Q: What does HISS give for an AgAu2Zn(10-10) slab in R-3m (film 8.4 angstroms in thickness) (remark: doubtful: the cells may differ in a second way, such as a distortion that only some of them made, so their differences needn't come from the stated change)?
A: The WF is 4.57 eV.

Q: What does vdW-DF-cx give for a MoO6Ta2(0 0 1) slab in P4_2/mnm (film 4.3 angstroms in thickness)?
A: The WF is 3.36 eV.

Q: What does HSE06 give for an Al2CaRh2(1 0 0) slab in P4/mbm (film 7.4 angstroms in thickness) (remark: doubtful)?
A: The WF is 4.31 eV.

Task: estimate the HISS result for the (100) surface of V2Mo5 in C2/m (9.6 Å film).
Answer: WF 4.22 eV

Q: What does BEEF-vdW give for an AlLaSi2(11-20) slab in P-3m1 (film 4.2 angstroms in thickness)?
A: The WF is 3.99 eV.

Task: estimate the PBEsol result for a DyGe2Ni2(1 0 0) slab in I4/mmm (film 8.1 angstroms in thickness).
Answer: WF 4.20 eV

Q: What does LDA give for an atomically thin sheet of Te2V3 in I4/mmm (1-layer)?
A: The WF is 4.12 eV.

In experiments on In (I4/mmm), the work function is 4.09 eV (polycrystal, photoelectric effect).
Task: estimate the HSE06 result for the (10-10) surface of In in P63/m (10.1 Å film).
Answer: WF 3.95 eV

Q: What does HSE06 give for a La2PtSi2(0 1 0) slab in C2/m (film 4.3 angstroms in thickness)?
A: The WF is 2.42 eV.

Q: What does r2SCAN give for the (001) surface of LaPd4Sn6 in I-42m (15.0 Å film)?
A: The WF is 4.36 eV.

Q: What does LDA give for a (010)-oriented film of CuGe2Mg2Ni (~12 Å thick ({001} of the parent tetragonal lattice))?
A: The WF is 3.55 eV.

Task: estimate the r2SCAN result for a Co2CuPt3(1 0 1) slab in P4/mmm (film 5.2 angstroms in thickness).
Answer: WF 4.99 eV

Q: What does r2SCAN give for a tricopper silicide(1 1 1) slab in Pm-3m (film 8.3 angstroms in thickness)?
A: The WF is 4.96 eV.

Task: estimate the v2-sregTM result for an AsBi2Te(10-10) slab in R-3m (film 5.2 angstroms in thickness).
Answer: WF 4.00 eV

Task: estimate the PBEsol result for a (110) film of LuCd (about 13 Å thick, with Pd for the outermost Cd).
Answer: WF 3.44 eV

Q: What does SOGGA give for a Hf6N5(1 1 0) slab in C2/m (film 9.1 angstroms in thickness)?
A: The WF is 3.54 eV.

Q: What does mBEEF give for an Ag2ScY3(1 0 1) slab in P4/mmm (film 17.0 angstroms in thickness)?
A: The WF is 3.45 eV.

Task: estimate the PBEsol result for a (001)-oriented film of Al4MoTi (~12 Å thick ({001} of the parent tetragonal lattice)).
Answer: WF 4.30 eV

Task: estimate the PBEsol+D3(BJ)-ATM result for a (110)-oriented film of Ag2La3Zn (~11 Å slab cut parallel to {110} of the cubic parent structure, with Y occupying the outermost La sites).
Answer: WF 3.32 eV

Task: estimate the r2SCAN result for an AuGaTe3(1 1 0) slab in P-1 (film 13.3 angstroms in thickness).
Answer: WF 5.22 eV

Task: estimate the MS-B86bl result for a mitrofanovite Pt3Te4(11-20) slab in R-3m (film 6.0 angstroms in thickness).
Answer: WF 4.61 eV

Task: estimate the HSE06 result for a Sc4Zr5(1 1 0) slab in I4/mmm (film 13.5 angstroms in thickness).
Answer: WF 2.90 eV

Q: What does HSE06 give for a S6Y5(0 1 0) slab in C2/m (film 5.8 angstroms in thickness)?
A: The WF is 2.70 eV.

Task: estimate the PBEsol result for a NbPdSi(0 1 0) slab in Pnma (film 3.7 angstroms in thickness).
Answer: WF 4.46 eV